{"formula": "ordered In₀.₇₅Ga₀.₂₅Te", "sg": "I422", "xc": "DFT-PBEsol", "volume [Å³ per atom]": 29}
{"formula": "SnGeSi₂O₈", "sg": "P321", "case": "P321 ordering, 100% unlike pairs", "xc": "rigid-ion Morse (force field)", "volume [Å³ per atom]": 19}